Simulation summary

Compound & Symmetry & System & Method & Remark & Result \\
\hline
InGa2Sn & P4/nmm & - & TM & doubtful & density of electronic states g(E) within roughly 0.2 eV on either side of the Fermi level 0.520 states/eV per atom \\
TiNiSi-type LaPdSn & - & (001) facet, 15.8 Å film & optB88-vdW & - & work function φ 2.8 eV \\
tetragonal VFe2Pt3 & P4/mmm & (101) facet, 10.5 Å film & DFT-r2SCAN & doubtful & density of electronic states g(E) within roughly 0.2 eV on either side of the Fermi level 0.669 states/eV per atom; DOS spin polarization near E_F -15.40 %; maximum spin magnetic moment on a single atom 3.422 μ_B \\
monoclinic NbMo3S7Se & Pm & Se_Mo× (next to 6 S), 24-atom cell & r2SCAN+D3(BJ) & - & mean outward relaxation of the nearest neighbours around the defect 0.130 Å; largest host-atom relaxation distance 0.199 Å \\
CuMnBiSe3 & P21/m & (010) surface, 7.9 Å film & DFT-HSE06 & not the ground state & surface energy per unit area 0.1 J m-2 \\
orthorhombic Nb13Rh3 & Amm2 & - & HSE12s & - & density of electronic states g(E) within roughly 0.4 eV on either side of the Fermi level 0.663 states/eV per atom \\
tetragonal La2RhBi4 & P-4m2 & - & HISS & - & density of electronic states g(E) within roughly 0.4 eV on either side of the Fermi level 0.500 states/eV per atom \\
monoclinic K2HOBr & P2_1/m & (100) facet, 12.6 Å film & DFT-r2SCAN & - & CBM depth below vacuum 0.7 eV \\
rhombohedral MoGeO2 & R-3m & (11-20) facet, 8.4 Å film & DFT-HSE06 & - & work function φ 3.6 eV \\
rhombohedral CaMg3O8 & R-3 & - & DFT-PBEsol & - & heat of formation -1.9 eV atom⁻¹ \\
cubic MoCu3Se4 & P-43m & - & DFT (LDA) & - & density of electronic states g(E) within roughly 0.4 eV on either side of the Fermi level 0.772 states/eV per atom \\
cubic Mn2FeGe & F-43m & (110) facet, 6.0 Å film & PET-OMat-S (machine-learned potential) & - & surface energy per unit area 1.9 J m-2 \\
tetragonal ZrIr2Pd & P4/mmm & Hf_Zr, 1 in 8 & DFT-HSE06 & - & substitutional energy -0.1 eV \\
tetragonal MnFeS2 & P-4m2 & 2D slab, 4 layers & HSEsol & - & net spin moment 1.8 μ_B/atom \\
ZrTi4VN6 & P1 & neutral N vacancy (next to 3 Ti, 2 V and 1 Zr), 36-atom cell, from the pure elements & DFT-PBEsol & - & formation energy E_f 2.4 eV \\
Ta4N5 & - & (100) film, about 14 Å thick & DFT-PBEsol & - & density of electronic states g(E) within roughly 0.2 eV on either side of the Fermi level 0.300 states/eV per atom \\
tetragonal LaRuPdSi2 & I-4m2 & (100) facet, 8.2 Å film & vdW-DF2 & doubtful: it includes the strain energy of another functional's geometry & surface energy per unit area 1.2 J m-2 \\
orthorhombic Sr2LaNbN4 & Pmn2_1 & V_Nb×, 32-atom cell & mBEEF & - & net spin magnetization integrated over the cell 5 μ_B \\
orthorhombic TiV2C & Cmcm & - & DFT-r2SCAN & - & calculated energy band gap 0.0 eV \\
NbW2S5Te & - & V_S× (site 4 of 5) in a sheet, 27-atom cell & DFT-HSE06 & doubtful & work function φ 5.1 eV \\
triclinic Se2S & P1 & Se_S× (site 1 of 2), 36-atom cell & r2SCAN+D3(BJ) & - & mean outward relaxation of the nearest neighbours around the defect 0.103 Å; largest host-atom relaxation distance 0.110 Å \\
cubic MgRhNiIn & F-43m & H_i×, 32-atom cell & vdW-DF3-opt2 & doubtful & density of electronic states g(E) within roughly 0.4 eV on either side of the Fermi level 0.446 states/eV per atom \\
rhombohedral Sr2TlInI6 & R3 & I_i×, 30-atom cell & TM & - & net spin magnetization integrated over the cell 0.990 μ_B; maximum spin magnetic moment on a single atom 0.294 μ_B \\
trigonal Pd4Cu3Ga2 & P-3m1 & - & DFT-PBEsol & - & single-crystal elastic constant C33 295.9 GPa; single-crystal elastic constant C44 48.09 GPa; isotropic Poisson ratio (VRH) 0.365; longitudinal wave velocity of the polycrystalline aggregate 4.882 km s⁻¹; transverse sound velocity v_t of the polycrystalline aggregate 2.251 km s⁻¹; Debye temperature Θ_D from the average sound velocity 318.7 K \\
monoclinic IrPtGe2 & P2_1/m & (010) facet, 3.7 Å film & v2-sregTM & - & work function φ 4.9 eV \\
CaPSe3 & P21/c & (100) surface, 11.3 Å film & PET-OMAD-S (machine-learned potential) & - & surface energy per unit area 0.2 J m-2 \\
tetragonal AlGaPAs & I-4m2 & - & DFT-PBEsol & doubtful: the cell and its end members may not have kept one structure & formation energy referenced to the P4/mmm phases of Al2PAs and Ga2PAs 10.06 meV atom⁻¹ \\
orthorhombic MgZn2CrN4 & Pmn2_1 & Cd_Zn, 1 in 8 & DFT-r2SCAN & - & unit-cell edge length a 6.452 Å; b-axis lattice constant 5.559 Å; unit-cell edge length c 5.241 Å; mean distance between the dopant and its 4 nearest neighbours 2.196 Å; relative change in mean atomic volume 2.015 % \\
cubic MgPtAgGa & F-43m & (110) facet, 8.9 Å film & DFT-HSE06 & doubtful: it includes the strain energy of another functional's geometry & surface energy per unit area 0.8 J m-2 \\
trigonal TaPt2S3Se3 & P3m1 & V_Ta×, 36-atom cell, from the pure elements & MACE-MPA-0 (machine-learned potential) & doubtful: it includes the strain energy of another functional's geometry & formation energy E_f 2.6 eV \\
rhombohedral Pd2AgSn4 & R-3m & (10-11) facet, 3.7 Å film & DFT-r2SCAN & doubtful & density of electronic states g(E) within roughly 0.2 eV on either side of the Fermi level 0.675 states/eV per atom \\
HfZrS3Se & C2/m & sheet, 2 layers & HSE06+D3 & - & calculated minimum direct band gap 1.607 eV \\